Within LAK on r2SCAN geometries, a Zn atom (neighbours O at 1.95, 2.00, 2.02 and 2.12 Å; nearest metal Zn at 2.80 Å; 1.88 Å from the defect) at an O vacancy (charge +1; the missing O was bonded to 1 In, 1 Ga and 2 Zn; nearest metals Ga at 1.8 Å, Zn at 1.9 Å, In at 2.5 Å, Zn at 2.8 Å and Ga at 3.6 Å) in a-InGaZnO₄ cooled at a rate of 3 × 10¹² K/s (remark: a learned potential made the glass; it may ionize in a larger cell; this form is never the stable one in HSE06) is found to have a net s spin on the atom (in its PAW sphere) of 0.008 electrons, a net p spin on the atom (in its PAW sphere) of 0.007 electrons and a net d spin on the atom (in its PAW sphere) of 0.011 electrons.